First-principles data

Crystal & Symmetry & Method & Result \\
\hline
MgCu2-type YPt2 & - & r2SCAN meta-GGA & interband imaginary permittivity ε″ at 0.5 eV 48; interband imaginary permittivity ε″ at 0.75 eV 69; interband imaginary permittivity ε″ at 1 eV 33; interband imaginary permittivity ε″ at 1.25 eV 31; interband imaginary permittivity ε″ at 1.5 eV 18; interband imaginary permittivity ε″ at 2 eV 37 \\
Y6CuS4 & Cmcm & r2SCAN meta-GGA & interband imaginary permittivity ε″ at 3 eV 4.9; interband imaginary permittivity ε″ at 5 eV 4.5 \\
La2Al3Sn3 & Pmmm & r2SCAN meta-GGA & interband imaginary permittivity ε″ at 0.5 eV 71; interband imaginary permittivity ε″ at 0.75 eV 57; interband imaginary permittivity ε″ at 1 eV 51; interband imaginary permittivity ε″ at 1.25 eV 40; interband imaginary permittivity ε″ at 1.5 eV 34; interband imaginary permittivity ε″ at 2 eV 20 \\
Ag3Sn & P-6m2 & r2SCAN meta-GGA & interband imaginary permittivity ε″ at 3 eV 4.3; interband imaginary permittivity ε″ at 5 eV 3.7 \\
Sr3Rh4Zn4 & I-43m & r2SCAN meta-GGA & interband imaginary permittivity ε″ at 0.5 eV 21; interband imaginary permittivity ε″ at 0.75 eV 29; interband imaginary permittivity ε″ at 1 eV 61; interband imaginary permittivity ε″ at 1.25 eV 60; interband imaginary permittivity ε″ at 1.5 eV 34; interband imaginary permittivity ε″ at 2 eV 16 \\
indium (In) & R-3m & r2SCAN meta-GGA & interband imaginary permittivity ε″ at 3 eV 3.6; interband imaginary permittivity ε″ at 5 eV 0.79 \\
Sc4MgCo3 & P4/mmm & r2SCAN meta-GGA & interband imaginary permittivity ε″ at 3 eV 14; interband imaginary permittivity ε″ at 5 eV 8.6 \\
Sr2Au4In3 & Cmce & r2SCAN meta-GGA & interband imaginary permittivity ε″ at 0.5 eV 131; interband imaginary permittivity ε″ at 0.75 eV 86; interband imaginary permittivity ε″ at 1 eV 49; interband imaginary permittivity ε″ at 1.25 eV 39; interband imaginary permittivity ε″ at 1.5 eV 29; interband imaginary permittivity ε″ at 2 eV 15 \\
Ba2PtSn3 & Fmmm & r2SCAN meta-GGA & interband imaginary permittivity ε″ at 3 eV 12; interband imaginary permittivity ε″ at 5 eV 5.8 \\
SrIr2GeAs & I4mm & r2SCAN meta-GGA & interband imaginary permittivity ε″ at 0.5 eV 16; interband imaginary permittivity ε″ at 0.75 eV 26; interband imaginary permittivity ε″ at 1 eV 15; interband imaginary permittivity ε″ at 1.25 eV 15; interband imaginary permittivity ε″ at 1.5 eV 14; interband imaginary permittivity ε″ at 2 eV 15 \\
NiIrTe4 & P2/m & r²SCAN+rVV10 & interband imaginary permittivity ε″ at 0.5 eV 42; interband imaginary permittivity ε″ at 0.75 eV 38; interband imaginary permittivity ε″ at 1 eV 36; interband imaginary permittivity ε″ at 1.25 eV 29; interband imaginary permittivity ε″ at 1.5 eV 25; interband imaginary permittivity ε″ at 2 eV 21 \\
ZrAsH & P-6m2 & r2SCAN meta-GGA & interband imaginary permittivity ε″ at 0.5 eV 6.2; interband imaginary permittivity ε″ at 0.75 eV 5.5; interband imaginary permittivity ε″ at 1 eV 5.4; interband imaginary permittivity ε″ at 1.25 eV 6.9; interband imaginary permittivity ε″ at 1.5 eV 9.6; interband imaginary permittivity ε″ at 2 eV 14 \\
ZrTaS4 & P2/m & r²SCAN+rVV10 & interband imaginary permittivity ε″ at 0.5 eV 3.9; interband imaginary permittivity ε″ at 0.75 eV 2.8; interband imaginary permittivity ε″ at 1 eV 0.57; interband imaginary permittivity ε″ at 1.25 eV 0.15; interband imaginary permittivity ε″ at 1.5 eV 1.2; interband imaginary permittivity ε″ at 2 eV 7.6 \\
CaCo2CP & Cmcm & r2SCAN meta-GGA & interband imaginary permittivity ε″ at 0.5 eV 13; interband imaginary permittivity ε″ at 0.75 eV 16; interband imaginary permittivity ε″ at 1 eV 21; interband imaginary permittivity ε″ at 1.25 eV 26; interband imaginary permittivity ε″ at 1.5 eV 23; interband imaginary permittivity ε″ at 2 eV 20 \\
La2YPd9 & P4/mmm & r2SCAN meta-GGA & interband imaginary permittivity ε″ at 3 eV 19; interband imaginary permittivity ε″ at 5 eV 12 \\
ZrTa2Al & P4mm & r2SCAN meta-GGA & interband imaginary permittivity ε″ at 3 eV 17; interband imaginary permittivity ε″ at 5 eV 12 \\
BaAu7Ge2 & Cmmm & r2SCAN meta-GGA & interband imaginary permittivity ε″ at 0.5 eV 38; interband imaginary permittivity ε″ at 0.75 eV 36; interband imaginary permittivity ε″ at 1 eV 32; interband imaginary permittivity ε″ at 1.25 eV 25; interband imaginary permittivity ε″ at 1.5 eV 22; interband imaginary permittivity ε″ at 2 eV 11 \\
BaEuPBr & R3m & r²SCAN+rVV10 & interband imaginary permittivity ε″ at 0.5 eV 6.5; interband imaginary permittivity ε″ at 0.75 eV 3.7; interband imaginary permittivity ε″ at 1 eV 2.7; interband imaginary permittivity ε″ at 1.25 eV 1.3; interband imaginary permittivity ε″ at 1.5 eV 1.2; interband imaginary permittivity ε″ at 2 eV 2.6 \\
Cu5Ge & C2/m & r2SCAN meta-GGA & interband imaginary permittivity ε″ at 3 eV 9.1; interband imaginary permittivity ε″ at 5 eV 6.9 \\
BaPt2SnAs & P2_1/m & r2SCAN meta-GGA & interband imaginary permittivity ε″ at 3 eV 7.6; interband imaginary permittivity ε″ at 5 eV 8.0 \\
LiBaCuAs2 & I-4m2 & r2SCAN meta-GGA & interband imaginary permittivity ε″ at 0.5 eV 8.2; interband imaginary permittivity ε″ at 0.75 eV 9.2; interband imaginary permittivity ε″ at 1 eV 9.0; interband imaginary permittivity ε″ at 1.25 eV 8.6; interband imaginary permittivity ε″ at 1.5 eV 9.6; interband imaginary permittivity ε″ at 2 eV 12 \\
Sr2RhPt3Sn4 & P-4m2 & r2SCAN meta-GGA & interband imaginary permittivity ε″ at 0.5 eV 43; interband imaginary permittivity ε″ at 0.75 eV 47; interband imaginary permittivity ε″ at 1 eV 39; interband imaginary permittivity ε″ at 1.25 eV 29; interband imaginary permittivity ε″ at 1.5 eV 22; interband imaginary permittivity ε″ at 2 eV 12 \\
YRh2Ga2 & P4/nmm & r2SCAN meta-GGA & interband imaginary permittivity ε″ at 0.5 eV 71; interband imaginary permittivity ε″ at 0.75 eV 43; interband imaginary permittivity ε″ at 1 eV 41; interband imaginary permittivity ε″ at 1.25 eV 31; interband imaginary permittivity ε″ at 1.5 eV 27; interband imaginary permittivity ε″ at 2 eV 16 \\
La2Ni5Cu5 & Pmmm & r2SCAN meta-GGA & interband imaginary permittivity ε″ at 0.5 eV 38; interband imaginary permittivity ε″ at 0.75 eV 51; interband imaginary permittivity ε″ at 1 eV 43; interband imaginary permittivity ε″ at 1.25 eV 39; interband imaginary permittivity ε″ at 1.5 eV 33; interband imaginary permittivity ε″ at 2 eV 20 \\